{"formula": "RbPbF3", "sg": "#62", "xc": "HSE06 hybrid DFT", "theoretical smallest valence-to-conduction band separation at the same k-point [eV]": 5.69}